Computed values

We ran rev-vdW-DF2 on adsorbed H$_{2}$O → adsorbed OH + adsorbed H on θ-CuAl$_{2}$(101) with Al/Cu termination and found that its O–H distance in the transition state, breaking bond is 1.39 Å, its magnitude of the TS imaginary frequency with the slab atoms held fixed is 1198 cm⁻¹, its Bader charge on the adsorbate in the transition state (net) is -0.62 e and its change in forward activation energy on including zero-point energy is -0.20 eV.
We ran rev-vdW-DF2 on the ALD surface step H$_{2}$O$_{2}$* + Cl* → OOH* + HCl* on Mo(110) with 8.9 nm⁻² of preadsorbed Cl (slab area 1.12 × 10⁻¹⁴ cm² per cell) (remark: the saddle has no imaginary mode on a rigid slab; the layer rearranges into a higher form than its reference, and a lower one may exist; a reactant or product has no intact minimum) and found that its O–H distance in the transition state, breaking bond is 1.09 Å, its length of the forming H-Cl bond in the transition state is 1.67 Å, its Bader charge on the adsorbate in the transition state (net) is -0.70 e and its change in forward activation energy on including zero-point energy is -0.07 eV.